{"formula": "ordered ScGa0.5Al0.5O3", "sg": "P-6m2, No. 187", "case": "-1.5% [1-100] uniaxial strain", "xc": "r²SCAN", "calculated minimum direct band gap [eV]": 4.042}
{"formula": "ordered Ge1.5Si1.5N4", "sg": "R3, No. 146", "case": "under biaxial strain of +2.4% in the (10-10) plane", "xc": "HSE06@PBE", "calculated minimum direct band gap [eV]": 3.875}